When NiPd2Zn (I4/mmm, #139) is calculated with r²SCAN, the heat of formation is -0.28 eV per atom.
When W2O5I2 (Fmm2) is calculated with r2SCANh, the net magnetization is 0.00 μB per atom.